[HSE06 ΔSCF on r2SCAN+rVV10 geometries] (101) surface of α-cristobalite SiO2 with a single-silanol density of 4.9 nm⁻², Ir atom (in a molecule with no bond to the surface; bonded to 9 C) of intact adsorbed (1,3-cyclohexadiene)(methylcyclopentadienyl)iridium, coverage 0.61 per nm² (remark: not checked against measurements; less sure for a transition metal in a compound): core-level Ir 4f7/2 binding-energy shift (relative to Ir bonded to 9 C in gaseous Ir(MeCp)(chd)) = 0.11 eV